DFT results

crystal, space group, case, functional, remark, result
Ca2MgGe2, No. 127, -, r2SCAN meta-GGA, -, molecular-field ordering temperature 42 K; Weiss temperature θW 42 K; bandwidth of the spin-wave dispersion 204 meV
Cd2OSe, No. 122, "Ce-for-Cd substitution, in the growth that favours it most", r²SCAN with HSE06 band edges, further charges may be stable, formation energy at the VBM for charge state +2 -0.07 eV; formation energy at the VBM for charge state +1 0.36 eV
monolayer Bi2Te2Se stacked on monolayer ZrNBr, -, -, r²SCAN+rVV10, -, interface dipole Δ 0.069 eV
LaAg3Au, P21/m, -, r2SCAN meta-GGA, -, electric field gradient (EFG) Vzz at gold nuclei -17.7 ×10²¹ V/m²; electric field gradient asymmetry η at the gold nucleus 0.02
CuCoO3, No. 148, -, r2SCAN meta-GGA, -, Weiss temperature θW 27 K; fastest spin-wave speed 25 km/s; velocity of the slowest spin waves 8.5 km/s
orthorhombic FeSe2 (101) with a tetragonal Si3Ge (210) [diamond structure (310)] overlayer, -, -, r²SCAN+rVV10 with HSE06 band edges, -, VBO (film relative to the substrate) 0.19 eV; CBO (film relative to the substrate) -0.54 eV
LaY2Sb2, No. 127, -, r²SCAN+rVV10, -, electric field gradient (EFG) Vzz at antimony nuclei -6.68 ×10²¹ V/m²; electric field gradient asymmetry η at the antimony nucleus 0.84; absolute value of the nuclear quadrupole coupling constant of antimony 87.7 MHz; highest pure quadrupole resonance frequency of antimony 23.8 MHz
CuHg2BS4, I-4, -, r2SCAN meta-GGA, -, square root of the c-axis mean-square displacement (MSD) of Cu at 298 K 0.122 angstrom; √⟨u_⊥c²⟩ of Cu at 298 K 0.127 angstrom; square root of the c-axis mean-square displacement (MSD) of Hg at 298 K 0.161 angstrom; √⟨u_⊥c²⟩ of Hg at 298 K 0.141 angstrom; square root of the c-axis mean-square displacement (MSD) of B at 298 K 0.092 angstrom; √⟨u_⊥c²⟩ of B at 298 K 0.089 angstrom